DFT results

Compound	Case	Method	Remark	C-F bond distance [Å]	d_min(C_ads–Co_surf) [Å]	Maximum bond length r_max(C–Co_surf) [Å]	Height h above the top non-H atom of the adsorbate-free slab [Å]
adsorbate-free Co (0001) facet	C atom (in CF; bonded to F, and to 3 Co of the surface) of reacted CF2 (split into CF (on Co) and F (on Co)), coverage 1.19 per nm²	r2SCAN+rVV10	other products may be lower	1.32	1.86	1.88	1.3